{"formula": "amorphous SiO2 with 4.1 OH per 100 Å² of surface", "case": "reaction O-H* + Ru(chd)(CO)3 → O-Ru(CO)3(chd·H)* (Ru(chd)(CO)3 = tricarbonyl(1,3-cyclohexadiene)ruthenium) at a full inhibitor layer of (dimethylamino)trimethylsilane (bound by SiMe3(NMe2) + H* → SiC3H9* + C2H7N; 2.8 per nm²), 1.45 nm² cell", "xc": "r²SCAN+rVV10", "remark": "not checked against measurements; from a constrained structure, not a true saddle; one patch of a glass that a learned potential made; the slab has a lower form", "transition-state energy (relative to the separated reactants) [eV]": 4.10, "activation barrier (from the adsorbed state) [eV]": 4.65, "shift of the transition-state energy by the inhibitor (inhibited less uninhibited surface, each at its best site) [eV]": 4.18}
{"formula": "dissociation of gas-phase WF3Cl2⁺ into WF2Cl2⁺ and F", "xc": "ωB97M-V//ωB97X-D3(BJ)", "remark": "not checked against measurements", "dissociation energy at 0 K [eV]": 4.15}
{"formula": "orthorhombic Pd2Ga", "sg": "Pnma, No. 62", "case": "r2SCAN structure, axes b < a < c", "xc": "PBEsol + Boltzmann transport with a constant mean free path", "remark": "the same calculation in r2SCAN missed its lab check", "apparent carrier density from the size of the mean Hall coefficient at 295 K [×10²² cm⁻³]": 8.90, "Hall mobility at 295 K per nm of mean free path [cm²/(V s)]": 0.532}
{"formula": "H-containing amorphous SiOCN (11 at.% H, simulated as Si40O40N18C10H14)", "case": "one H2O molecule, at one cell's lowest site, centred 2.18 Å from the nearest atom of the undisturbed glass, closest contact O to H 2.04 Å, at rest", "xc": "r²SCAN+rVV10", "remark": "the glass is a bond-switching model; for the intact gas, which may also react with the glass", "Bader charge of the molecule [e]": -0.01, "longest bond length in the molecule [Å]": 0.972, "largest displacement of an atom of the glass [Å]": 0.17, "strain energy of the glass [eV]": 0.04}
{"formula": "gas-phase ion-pair formation e⁻ + Nb(NMe2)5 → Nb(NMe2)4⁺ + NMe2⁻ + e⁻", "xc": "r²SCAN-D4//ωB97X-D3(BJ)", "remark": "not checked against measurements", "thermochemical threshold energy at 0 K [eV]": 6.42}
{"formula": "amorphous InGaZnO4 with a low mass density of 5.24 g cm⁻³", "case": "O atom (bonded to 3 In and 1 Zn at 2.10 to 2.33 Å), defect-free, quenched sample 3", "xc": "r²SCAN with semicore states", "remark": "such values missed their lab check; a learned potential made the glass", "quadrupole coupling C_Q of ¹⁷O [MHz]": 4.05}
{"formula": "β-Si3N4", "sg": "P63/m", "case": "B on Si's site next to Si on N's site, charge +2, on the N site with 3 Si at 1.73 Å", "xc": "r2SCAN", "remark": "such values missed their lab check; the frozen core may make Si's shifts 10 to 20% too large", "initial-state Si 2p binding-energy shift from the perfect crystal (one atom 1.2 Å from the defect's centre) [eV]": 0.84, "initial-state Si 2p binding-energy shift from the perfect crystal (one atom 2.6 Å from the defect's centre) [eV]": 1.92, "initial-state Si 2p binding-energy shift from the perfect crystal (one atom 2.8 Å from the defect's centre) [eV]": 0.75, "initial-state Si 2p binding-energy shift from the perfect crystal (one atom 3.0 Å from the defect's centre) [eV]": 0.45, "initial-state Si 2p binding-energy shift from the perfect crystal (one atom 3.1 Å from the defect's centre, the lower in value of 2 sorts there) [eV]": 1.06, "initial-state Si 2p binding-energy shift from the perfect crystal (one atom 3.1 Å from the defect's centre, the higher in value of 2 sorts there) [eV]": 1.46}
{"formula": "single copper atom on the (0001) face of magnesium", "xc": "RPBE", "remark": "the same calculation in r2SCAN+rVV10 missed its lab check on barriers", "hopping diffusion barrier in the easiest direction [eV]": 0.028}
{"formula": "cubic indium oxide", "case": "In-site Sc, on the In site with 6 O neighbours at a mean 2.19 Å, net spin 1 μB at charge +1 and 0 μB at charge 0", "xc": "DD-r²SCAN", "mass-weighted displacement ΔQ between the charge states (+1/0) [amu^½ Å]": 3.00, "largest displacement of an atom between the charge states (+1/0) [Å]": 0.24}
{"formula": "S substituting for Co at the coincidence interface of Si-terminated CoSi2(111) with N-terminated wurtzite AlN(000-1)", "case": "one solute atom per 1.10 nm², matched at 9:13 surface cells, rotated by 13.9°, AlN strained by 0.7% and 0.7%", "xc": "PBEsol", "remark": "not checked against measurements; an idealized interface, with no sites tried inside the AlN; the solute relaxes over 1 Å off that site", "segregation energy from a substitutional site in bulk CoSi2 (negative if bound) (most stable site) [eV]": -0.42}
{"formula": "an isolated pair of neutral K and Sr atoms", "case": "lowest electronic state found", "xc": "scalar-relativistic r²SCAN", "energy of the next electron configuration found above the lowest (0.25 Å apart) [eV]": 0.98, "energy of the next electron configuration found above the lowest (0.3 Å apart) [eV]": 0.96, "energy of the next electron configuration found above the lowest (0.35 Å apart) [eV]": 0.42, "energy of the next electron configuration found above the lowest (0.6 Å apart) [eV]": 0.90, "energy of the next electron configuration found above the lowest (0.7 Å apart) [eV]": 0.11, "energy of the next electron configuration found above the lowest (0.8 Å apart) [eV]": 0.43}
{"formula": "gaseous Rh(PF3)", "case": "name: (trifluorophosphine)rhodium", "xc": "ωB97M-V//ωB97X-D3(BJ)", "remark": "not checked against measurements; unsure, as CCSD(T) disagrees", "vertical electron affinity [eV]": 0.82, "adiabatic electron affinity [eV]": 1.11, "anion vertical detachment energy [eV]": 1.45}
{"formula": "reaction SiOClBr(g) + e⁻ → SiOCl⁺(g) + Br⁻(g) + e⁻", "xc": "CCSD(T)//ωB97X-D3(BJ)", "remark": "not checked against measurements", "thermochemical threshold energy at 0 K [eV]": 9.57}
{"formula": "gas-phase dissociative ionization e⁻ + NEtMe2 → NEtMe + CH3⁺ + 2 e⁻", "case": "parent molecule: ethyldimethylamine", "xc": "PBE0-D3(BJ)//ωB97X-D3(BJ)", "thermochemical threshold energy at 0 K [eV]": 13.10}
{"formula": "amorphous In-Ga-Zn oxide (In:Ga:Zn = 2:2:1)", "case": "O atom (bonded to 1 In and 2 Ga; 2.90 Å from the defect) at interstitial H (charge +1; as a hydroxyl; nearest metals Ga at 2.4 Å, Zn at 2.6 Å, In at 2.7 Å, Ga at 2.8 Å and In at 2.9 Å)", "xc": "r2SCAN", "remark": "such values missed their lab check; a learned potential made the glass", "quadrupole coupling C_Q of ¹⁷O [MHz]": 5.30, "field-gradient asymmetry η": 0.35}
{"formula": "parallel two-layer stack with ZrS2 (AbC) below and HfS2 (AbC) above", "case": "sites lettered from the bottom, anions in capitals, strained to a common lattice", "xc": "optB86b-vdW", "remark": "not checked against measurements; sensitive to the choice of valence shells", "interlayer spacing between the facing atomic planes [Å]": 2.934}
{"formula": "gaseous 1,3-butadiene", "case": "C atom (bonded to 2 H and C; one of 2 alike), isolated molecule", "xc": "r²SCAN on r²SCAN+rVV10 geometries", "Bader charge of C (ground state) [e]": -0.06, "Bader charge of C (with the core hole, counting its charge) [e]": -1.21}
{"formula": "gas-phase dissociative electron attachment e⁻ + TaCl3(OEt) → TaCl3⁻ + OEt", "xc": "ωB97M-V//ωB97X-D3(BJ)", "remark": "not checked against measurements; a ground state's spin is unsure; a structure keeps a stray imaginary mode", "thermochemical threshold energy at 0 K [eV]": 3.15}
{"formula": "amorphous Al2O3 with 7.2 OH per 100 Å² of surface", "case": "reaction SiMe2(nOct)(NMe2) → SiMe2(nOct)* + NMe2* (SiMe2(nOct)(NMe2) = (dimethylamino)dimethyl(octyl)silane), 2.22 nm² cell", "xc": "rev-vdW-DF2//r²SCAN+rVV10", "remark": "r2SCAN+rVV10 missed its lab check on barriers; a lower path may exist; one patch of a glass that a learned potential made; the slab has a lower form", "transition-state energy (relative to the separated reactants) [eV]": 0.48}
{"formula": "(101) symmetric tilt grain boundary about the [010] axis in θ-CuAl2, with Mo replacing Al", "case": "1.08 solute atoms per nm²", "xc": "PBEsol", "remark": "not checked against measurements; a lower structure of the clean boundary exists", "segregation energy from the same sort of site in bulk CuAl2 (negative if bound) (most stable site) [eV]": -0.22}
{"formula": "CHCHCHCCHCHC* on Rh(211)", "xc": "rev-vdW-DF2", "remark": "this method missed its lab check", "formation energy (against CH4(g) and H2(g)) [eV]": 5.85}
{"formula": "Si dangling bond backed by two Si and one Ge near the SiO2/Si0.75Ge0.25(110) interface, with the Si0.75Ge0.25 strained to Si", "case": "0.8 Å into the Si0.75Ge0.25 from interface 2, total charge 0, reaction: Si• + H2 → Si-H + H", "xc": "LC-ωPBE", "remark": "one path at one site in one model; the released atom ends up bonded, not free; the same calculation in HSE06 missed its lab check", "energy of the initial state relative to the neutral dangling bond alone and H2 in the gas [eV]": 0.23, "energy of the transition state relative to the neutral dangling bond alone and H2 in the gas [eV]": 1.49, "energy of the final state relative to the neutral dangling bond alone and H2 in the gas [eV]": 0.94, "reaction energy from separated reactants to separated products [eV]": 1.06}
{"formula": "gas-phase Cr(CO)4⁺ production via e⁻ + Cr(CO)5 → Cr(CO)4⁺ + CO + 2e⁻", "xc": "PBE0-D3(BJ)//ωB97X-D3(BJ)", "remark": "a ground state's spin is unsure", "thermochemical threshold energy at 0 K [eV]": 8.68}
{"formula": "a-InGaO (In:Ga = 1:5)", "case": "Ga atom (bonded to 4 O at 1.85 to 1.96 Å), defect-free, quenched sample 2", "xc": "r²SCAN with semicore states", "remark": "such values missed their lab check; a learned potential made the glass", "quadrupole coupling C_Q of ⁷¹Ga [MHz]": 30.1}
{"formula": "adsorbed Ru monomer on the p(2×2) buckled-dimer phase of clean Si(100)", "case": "including any reaction with the surface", "xc": "rev-vdW-DF2", "remark": "the same calculation in r2SCAN+rVV10 missed its lab check; it reacts with the surface, and a lower structure may well be missing", "binding energy against the free atom (positive if bound) [eV]": 5.39}
{"formula": "dissociative electron attachment to gas-phase MoO2HCl yielding Mo(O)HCl⁻ + O", "xc": "CCSD(T)//ωB97X-D3(BJ)", "remark": "not checked against measurements; some of this molecule's thresholds have a large triples correction", "thermochemical threshold energy at 0 K [eV]": 4.66}
{"formula": "wurtzite beryllium oxide", "case": "Be-site Y", "xc": "r²SCAN with HSE06 band edges", "remark": "less sure for a partly filled d or f shell; the host's gap may be too narrow; this method missed its lab check", "transition level above valence band (0/-1) [eV]": 8.42, "transition level below conduction band (0/-1) [eV]": 1.15}
{"formula": "monoclinic HfO2", "sg": "P21/c", "case": "interstitial Mo, net spin 1 μB at charge +3 and 2 μB at charge +2, in a metastable form at charge +3", "xc": "r2SCAN", "remark": "such energies were too low in their lab check", "vertical emission energy if radiative (electron capture at charge +3) [eV]": 1.82, "vertical photoionization energy (electron release from charge +2) [eV]": 3.60}
{"formula": "splitting of the Si–H bond of the silicon-mimicking cluster SiH(SiH3)2-H by a water molecule with HF assisting in aqueous media", "case": "3 further explicit waters, etchant at 1 mol/L, associative path", "xc": "DLPNO-CCSD(T)/CBS//B3LYP-D4 plus ωB97M-V/SMD solvation", "remark": "this method missed its lab check; the change with temperature is unreliable", "log10 of the Eyring rate per bond in s⁻¹ (80 °C, 1 mol/L of etchant)": -10.8}
{"formula": "amorphous WO3 with 4.1 × 10¹⁴ OH/cm² (model of W native oxide)", "case": "MoCl5 adsorbed on a full inhibitor layer of butylphosphonic acid (bound by BuPO3H2 + OH* → PC4H10O3* + H2O; 1.4 per nm²), 1.46 nm² cell", "xc": "transition-state theory on HSE06-D3(BJ)//r²SCAN+rVV10", "remark": "not checked against measurements; one patch of a glass that a learned potential made; with estimated vibrations", "Arrhenius activation energy of molecular desorption (400 °C) [eV]": 1.14, "log10 of the rate constant of molecular desorption in s⁻¹ (250 °C)": 6.2, "log10 of the rate constant of molecular desorption in s⁻¹ (400 °C)": 8.7, "log10 of the rate constant of molecular desorption in s⁻¹ (550 °C)": 10.3}
{"formula": "one Al atom on free-standing graphene with a divacancy whose 4 rim atoms each carry one H", "case": "where it lands", "xc": "r²SCAN+rVV10", "remark": "this method missed its lab check", "distance from the sheet's mid-plane [Å]": 1.94}
{"formula": "Si27C18O45H54 model of porous organosilicate glass (SiCOH) with two methyls for every three silicon atoms", "case": "reaction Si-O + HF → Si-F + H-O of one molecule with one Si-O bond, mean over 3 typical bonds", "xc": "rev-vdW-DF2 on r²SCAN+rVV10 geometries", "remark": "the same calculation in r2SCAN+rVV10 missed its lab check on reaction energies; the glass is a bond-switching model", "reaction energy (from the free gas and the empty glass, negative if favourable) [eV]": -0.20}